{"compound": "ferroelectric NbLiO3", "system": "Pt_{Li} center", "method": "HSE06", "remark": "this charge state isn't settled", "nearest-neighbour Pt–O distance, charge state +1 [Å]": 2.04, "Δr(Pt) from the lattice site, q = +1 [Å]": 0.24, "nearest-neighbour Pt–O distance, charge state -1 [Å]": 1.99, "Δr(Pt) from the lattice site, q = -1 [Å]": 0.90, "nearest-neighbour Pt–O distance, charge state -2 [Å]": 1.99, "Δr(Pt) from the lattice site, q = -2 [Å]": 0.91}